First-principles data

Calculations on an O atom (of a hydroxyl; neighbours In at 2.14 Å (which has 5 O), In at 2.16 Å (5 O), Zn at 2.26 Å (5 O); H at 0.984 Å; 0.98 Å from the defect) at interstitial H (charge +1; as a hydroxyl; nearest metals In at 2.6 Å, Zn at 2.6 Å, Ga at 2.7 Å, In at 2.8 Å and Zn at 2.8 Å) in amorphous InGaZnO4 with a low mass density of 5.24 g cm⁻³ with LAK ΔSCF on r2SCAN geometries (remark: a learned potential made the glass; without the cell's charged background, about 0.2 eV higher per unit of positive charge) yield an O 1s core-level binding energy shift relative to the O average in the defect-free film of 1.83 eV.